First-principles data

Within r²SCAN, the cubic Laves phase YIr2(100) surface (outermost layer half a layer of Y, subsurface 2 Ir) is found to have a workfunction of 3.80 eV.